First-principles data

DFT-HSE06 run on Co2Pt2NiAl5 (Amm2), +2.4% [010] uniaxial strain, lateral dimensions fixed (remark: doubtful) finished: highest spin magnetic moment among all atomic sites = 1.408 Bohr magnetons
mBEEF run on β1-potassium hexafluorouranate(IV) finished: highest spin magnetic moment among all atomic sites = 1.970 Bohr magnetons